{"compound": "Sn2Pt2Se3S5", "system": "sheet", "method": "DFT-r2SCAN", "remark": "doubtful", "ionization potential [eV]": 5.89}
{"compound": "ordered Hg0.5Mg0.5Te", "space_group": "R3m", "system": "(11-20) surface plane, film thickness 4.6 Å", "method": "DFT-PBEsol", "ionization potential [eV]": 5.45}
{"compound": "ZrPI", "space_group": "P3m1", "system": "sheet, 1 layer", "method": "AM05", "remark": "doubtful", "ionization potential [eV]": 6.27}
{"compound": "1T-hafnium disulfide", "space_group": "P-3m1", "system": "sheet, 2 layers thick", "method": "PBE+D3(BJ)", "ionization potential [eV]": 6.31}